formula  system  theory  remark  result
bare Co(0001)  ordered monolayer of the alkyne C14H26 (R-C≡CH → RCC* + ½ H2, R = dodecyl)  rev-vdW-DF2  not checked against measurements; a small difference, which magnifies errors  differential reaction energy per molecule from 3.81 to 4.76 molecules/nm² (negative = favorable) -3.0 eV; differential reaction energy per molecule from 4.76 to 5.44 molecules/nm² (negative = favorable) -2.1 eV
unmodified tungsten (110)  ordered monolayer of the phosphonic acid C6H7O3P (R-PO(OH)2 → RPO3H* + ½ H2, R = phenyl)  BEEF-vdW on rev-vdW-DF2 geometries  not checked against measurements; a small difference, which magnifies errors  differential reaction energy per molecule from 3.54 to 4.04 molecules/nm² (negative = favorable) -2.2 eV; differential reaction energy per molecule from 4.04 to 4.72 molecules/nm² (negative = favorable) -2.7 eV
bare m-HfO2(-111) surface  ordered monolayer of the amine C8H19N (R-NH2 → RNH2*, R = octyl)  BEEF-vdW on rev-vdW-DF2 geometries  not checked against measurements; a small difference, which magnifies errors  differential reaction energy per molecule from 2.29 to 4.58 molecules/nm² (negative = favorable) -0.7 eV
unmodified copper (100)  ordered monolayer of the thiol C18H38S (R-SH → RS* + ½ H2, R = octadecyl)  BEEF-vdW on rev-vdW-DF2 geometries  not checked against measurements; without the metal adatoms that real thiolates bind; a small difference, which magnifies errors  differential reaction energy per molecule from 3.94 to 4.51 molecules/nm² (negative = favorable) -3.2 eV; differential reaction energy per molecule from 4.51 to 5.26 molecules/nm² (negative = favorable) 0.0 eV
clean C54-TiSi2(001)  inhibitor layer of acetylacetone (enol) (bound by Hacac → C5H7O2* + H*), 1.57 nm² surface unit cell  rev-vdW-DF2//r2SCAN+rVV10  r2SCAN+rVV10 missed its lab check on layers' densities and losses; the slab has a lower form  reaction energy per newly adsorbed molecule as the surface density rises from 0 to 0.6 molecules/nm² -2.90 eV; reaction energy per newly adsorbed molecule as the surface density rises from 0.6 to 1.3 molecules/nm² -2.91 eV; reaction energy per newly adsorbed molecule as the surface density rises from 1.3 to 1.9 molecules/nm² -2.52 eV; reaction energy per newly adsorbed molecule as the surface density rises from 1.9 to 2.6 molecules/nm² -2.62 eV; reaction energy per newly adsorbed molecule as the surface density rises from 2.6 to 3.2 molecules/nm² 0.29 eV
amorphous Al2O3 with 7.2 OH per 100 Å² of surface  inhibitor layer of benzenethiol (bound by PhSH + OH* → C6H5S* + H2O), 1.11 nm² surface unit cell  HSE06-D3(BJ)//r2SCAN+rVV10  r2SCAN+rVV10 missed its lab check on layers' densities and losses; one patch of a glass that a learned potential made; the full layer is unfavourable at 200 °C and 100 Pa; the slab has a lower form  reaction energy per newly adsorbed molecule as the surface density rises from 1.8 to 2.7 molecules/nm² 0.01 eV; reaction energy per newly adsorbed molecule as the surface density rises from 2.7 to 3.6 molecules/nm² 0.06 eV
bare Ru(0001)  inhibitor layer of aniline (bound by aniline → C6H6N* + ½ H2), 1.57 nm² cell  rev-vdW-DF2//r2SCAN+rVV10  r2SCAN+rVV10 missed its lab check on layers' densities and losses  reaction energy per newly adsorbed molecule as the surface density rises from 0 to 0.6 molecules/nm² -2.47 eV; reaction energy per newly adsorbed molecule as the surface density rises from 0.6 to 1.3 molecules/nm² -2.41 eV; reaction energy per newly adsorbed molecule as the surface density rises from 1.3 to 1.9 molecules/nm² -2.03 eV; reaction energy per newly adsorbed molecule as the surface density rises from 1.9 to 2.5 molecules/nm² -0.66 eV
bare Mo(110) slab  inhibitor layer of butyltrihydroxysilane (bound by Si(nBu)(OH)3 → SiC4H11O3* + ½ H2), 1.54 nm² surface unit cell  r2SCAN+rVV10  this method missed its lab check on layers' densities and losses  reaction energy per newly adsorbed molecule as the surface density rises from 3.9 to 4.6 molecules/nm² -2.61 eV
amorphous Si3N4 surface with 4.3 NH2 nm⁻² and 4.3 NH nm⁻²  inhibitor layer of CF3COOH (bound by CF3COOH + NH2* → C2O2F3* + NH3), 1.16 nm² surface unit cell  HSE06-D3(BJ)//r2SCAN+rVV10  r2SCAN+rVV10 missed its lab check on layers' densities and losses; one patch of a glass that a learned potential made; the slab has a lower form  reaction energy per newly adsorbed molecule as the surface density rises from 0 to 0.9 molecules/nm² -0.91 eV; reaction energy per newly adsorbed molecule as the surface density rises from 0.9 to 1.7 molecules/nm² -0.58 eV; reaction energy per newly adsorbed molecule as the surface density rises from 1.7 to 2.6 molecules/nm² -0.50 eV; reaction energy per newly adsorbed molecule as the surface density rises from 2.6 to 3.4 molecules/nm² -0.22 eV; reaction energy per newly adsorbed molecule as the surface density rises from 3.4 to 4.3 molecules/nm² 0.06 eV
native cobalt oxide, modelled as wurtzite CoO(0001) with 5.7 bridging OH/nm²  inhibitor layer of 3-hexyne (bound by hexyne + H* → C6H11*), 1.40 nm² surface unit cell  optB88-vdW//r2SCAN+rVV10  r2SCAN+rVV10 missed its lab check on layers' densities and losses; this layer may not form; this method nearly closes the oxide's gap  reaction energy per newly adsorbed molecule as the surface density rises from 0 to 0.7 molecules/nm² -2.04 eV; reaction energy per newly adsorbed molecule as the surface density rises from 0.7 to 1.4 molecules/nm² -2.17 eV; reaction energy per newly adsorbed molecule as the surface density rises from 1.4 to 2.1 molecules/nm² -2.06 eV; reaction energy per newly adsorbed molecule as the surface density rises from 2.1 to 2.8 molecules/nm² -1.78 eV; reaction energy per newly adsorbed molecule as the surface density rises from 2.8 to 3.6 molecules/nm² -1.14 eV
amorphous SiO2 with 4.1 OH per 100 Å² of surface  inhibitor layer of butylamine (bound by BuNH2 + OH* → C4H10N* + H2O), 1.45 nm² surface unit cell  HSE06-D3(BJ)//r2SCAN+rVV10  r2SCAN+rVV10 missed its lab check on layers' densities and losses; one patch of a glass that a learned potential made; the full layer is unfavourable at 200 °C and 100 Pa; the slab has a lower form; this layer may not form  reaction energy per newly adsorbed molecule as the surface density rises from 2.8 to 3.4 molecules/nm² 0.30 eV; reaction energy per newly adsorbed molecule as the surface density rises from 3.4 to 4.1 molecules/nm² 0.88 eV
bare wurtzite ZnO(10-10)  ordered monolayer of the phosphonic acid C18H39O3P (R-PO(OH)2 → RPO3H* + H*, R = octadecyl, H* on a surface anion)  r2SCAN+rVV10 on rev-vdW-DF2 geometries  not checked against measurements; a small difference, which magnifies errors; at one density or more, a proton has passed between the heads, so the equation gives their average form  differential reaction energy per molecule from 2.98 to 3.98 molecules/nm² (negative = favorable) -3.6 eV
TiN(111) with θ(O) = 1 at the next N sites and θ(H) = 1/3 on top of the O  inhibitor layer of bis(dimethylamino)dimethylsilane (bound by SiMe2(NMe2)2 + H* → SiC4H12N* + C2H7N), 1.62 nm² surface unit cell  RPBE//r2SCAN+rVV10  r2SCAN+rVV10 missed its lab check on layers' densities and losses; sensitive to the site; some protons have moved; this layer may not form  reaction energy per newly adsorbed molecule as the surface density rises from 0 to 0.6 molecules/nm² -0.98 eV; reaction energy per newly adsorbed molecule as the surface density rises from 0.6 to 1.2 molecules/nm² 0.07 eV; reaction energy per newly adsorbed molecule as the surface density rises from 1.2 to 1.8 molecules/nm² 0.84 eV; reaction energy per newly adsorbed molecule as the surface density rises from 1.8 to 2.5 molecules/nm² 1.53 eV
Si(111):H (1 H per topmost Si)  ordered monolayer of the alkyne C20H38 (Si-H* + R-C≡CH → Si-CH=CHR*, R = octadecyl)  BEEF-vdW on rev-vdW-DF2 geometries  not checked against measurements; a small difference, which magnifies errors  differential reaction energy per molecule from 3.13 to 3.91 molecules/nm² (negative = favorable) -3.4 eV; differential reaction energy per molecule from 3.91 to 5.21 molecules/nm² (negative = favorable) 3.9 eV
unmodified platinum (111)  ordered monolayer of the thiol C18H38S (R-SH → RS* + ½ H2, R = octadecyl)  optB88-vdW on rev-vdW-DF2 geometries  not checked against measurements; a small difference, which magnifies errors  differential reaction energy per molecule from 3.75 to 4.28 molecules/nm² (negative = favorable) -3.0 eV; differential reaction energy per molecule from 4.28 to 5.00 molecules/nm² (negative = favorable) -2.3 eV
clean Cu2O(111) surface  ordered monolayer of the alcohol C8H18O (R-OH → RO* + H*, R = octyl, H* on a surface anion)  rev-vdW-DF2  not checked against measurements; a non-stoichiometric surface may be more stable; a small difference, which magnifies errors; at one density or more, not every molecule is bonded to the surface; at one density or more, protons moved, so the layer isn't quite the equation's product; at one density or more, includes a rearrangement of the surface  differential reaction energy per molecule from 3.23 to 4.84 molecules/nm² (negative = favorable) -1.4 eV
amorphous Ta2O5 with 4.7 OH per 100 Å² of surface  inhibitor layer of butylphosphonic acid (bound by BuPO3H2 + OH* → PC4H10O3* + H2O), 1.27 nm² surface unit cell  rev-vdW-DF2//r2SCAN+rVV10  r2SCAN+rVV10 missed its lab check on layers' densities and losses; one patch of a glass that a learned potential made; sensitive to the site; the slab has a lower form  reaction energy per newly adsorbed molecule as the surface density rises from 0 to 0.8 molecules/nm² -1.37 eV; reaction energy per newly adsorbed molecule as the surface density rises from 0.8 to 1.6 molecules/nm² -1.22 eV; reaction energy per newly adsorbed molecule as the surface density rises from 1.6 to 2.4 molecules/nm² -1.12 eV; reaction energy per newly adsorbed molecule as the surface density rises from 2.4 to 3.1 molecules/nm² -0.82 eV; reaction energy per newly adsorbed molecule as the surface density rises from 3.1 to 3.9 molecules/nm² -1.28 eV; reaction energy per newly adsorbed molecule as the surface density rises from 3.9 to 4.7 molecules/nm² -0.61 eV
hydroxylated ZrO2(-111) in the monoclinic phase, with 4.5 bridging OH/nm²  inhibitor layer of ethanol (bound by EtOH + OH* → C2H5O* + H2O), 1.33 nm² surface unit cell  r2SCAN+rVV10  this method missed its lab check on layers' densities and losses  reaction energy per newly adsorbed molecule as the surface density rises from 0 to 0.8 molecules/nm² -0.20 eV; reaction energy per newly adsorbed molecule as the surface density rises from 0.8 to 1.5 molecules/nm² -0.20 eV; reaction energy per newly adsorbed molecule as the surface density rises from 1.5 to 2.3 molecules/nm² -0.16 eV; reaction energy per newly adsorbed molecule as the surface density rises from 2.3 to 3 molecules/nm² -0.23 eV; reaction energy per newly adsorbed molecule as the surface density rises from 3 to 3.8 molecules/nm² -0.15 eV; reaction energy per newly adsorbed molecule as the surface density rises from 3.8 to 4.5 molecules/nm² -0.15 eV
clean AlN(10-10) surface  ordered monolayer of the thiol C12H26S (R-SH → RS* + H*, R = dodecyl, H* on a surface anion)  r2SCAN+rVV10 on rev-vdW-DF2 geometries  not checked against measurements; a small difference, which magnifies errors  differential reaction energy per molecule from 2.59 to 3.24 molecules/nm² (negative = favorable) -4.0 eV; differential reaction energy per molecule from 3.24 to 4.32 molecules/nm² (negative = favorable) -4.1 eV